Calculated properties

Task: estimate the RPBE result for F4 Mg1 Mn1 (space group Cmmm, no. 65).
Answer: maximum atom-resolved spin moment 4.670 μ_B

Q: What does PBE give for C1 In1 Mn3 (space group Pm-3m, no. 221) (spins ferromagnetic)?
A: The total magnetic moment per atom is 0.85 μB/atom.

Task: estimate the PBE result for Pd5 Zn5 Zr2 (space group Cm, no. 8) (+0.8% biaxial strain in the (001) plane).
Answer: mean atomic volume 16.6 A^3/atom

Q: What does mBJ give for Na1 S2 Sb1 (space group R-3m, no. 166) (remark: doubtful)?
A: The hole effective mass mh* harmonically averaged over directions is 0.949 m₀.

Task: estimate the PET-MAD-S 1.6+D3(BJ) (machine-learned potential) result for Al1 B3 N4 (space group Imm2, no. 44) (at 3 GPa).
Answer: wavenumber of the lowest-lying optical phonon at the Brillouin zone centre (negative if imaginary) -228.8 cm⁻¹

Task: estimate the PBEsol result for I3 In1 Tl2 (space group Cmmm, no. 65) (at 1.5 GPa).
Answer: calculated Eg 0.54 eV

Q: What does mBJ give for O6 Pb2 Ti1 Zr1 (space group P4/mmm, no. 123)?
A: The calculated Eg is 2.94 eV.

Task: estimate the PBE+D3(BJ) result for O3 Si1 Sn1 (space group Cm, no. 8).
Answer: ΔEf -1.89 eV per atom